First-principles data

[r²SCAN] RuI2Cl2 (space group Cmmm, no. 65): mean spins with what they induce (Ru) = 0.77 μB
[r2SCAN+rVV10] VNiSe4 (space group P2/m, no. 10): nearest neighbours (Ni–Se) = 2.39 Å, nearest neighbours (V–Se) = 2.48 Å
[r²SCAN] ZnIrRhCa2 (space group Imm2, no. 44): volume = 20.3 Å³/atom
[r2SCAN+rVV10] UPr2Sr3P6 (space group C2/m, no. 12): electrons per atom (filled shells, Pr 5d) = 2.0, electrons per atom (filled shells, U 6d) = 3.0, electrons per atom (filled shells, U 5f) = 2.7, band centre from the valence band top (filled shells, U 5f) = -0.68 eV, electrons per atom (filled shells, P 3p) = 4.1, band centre from the valence band top (filled shells, P 3p) = -1.31 eV
[r²SCAN] RhTcGdSi2 (space group I-4m2, no. 119): unscreened plasma energy of free electrons = 3.99 eV, least unscreened plasma energy over polarisations = 3.72 eV, lowest plasmon = 17.47 eV, sunlight absorbed by an opaque piece = 49 %, daylight through a 10 nm film = 27 %, width of hyperbolic range = 0.00 eV
[r2SCAN+rVV10 shifted to the HSE06 gap] Cs8O3Cl2 (space group C2/m, no. 12): refractive index at 589 nm (at 36° from c) = 1.78, refractive index at 589 nm (at 19° from a) = 1.84, refractive index at 589 nm (along b) = 1.85
[r²SCAN] Sc3Sn2 (space group P4/mbm): mean Bader charge (Sc) = 1.30 e, mean Bader charge (Sn) = -1.95 e
[r²SCAN] SnCuPt2 (space group Pmmn, no. 59): mean Bader charge (Pt) = -0.70 e, mean Bader charge (Cu) = 0.34 e, mean Bader charge (Sn) = 1.06 e